Computed values

zincite (ZnO), complex of a S atom occupying an O lattice site and a Li atom occupying a Zn lattice site, charge 0, spin 1/2, about Cs symmetry, nucleus: Zn with 3 O at 1.94 to 1.95 Å and 1 S at 2.28 Å, 2.28 Å from the atom with the most spin, mean of 2 alike | PBEsol on HSE06 geometries (remark: this charge is never the stable one) | quadrupole coupling eQVzz/h of ⁶⁷Zn: 13.2 MHz | net spin on the atom (in its Voronoi cell): 0.015 electrons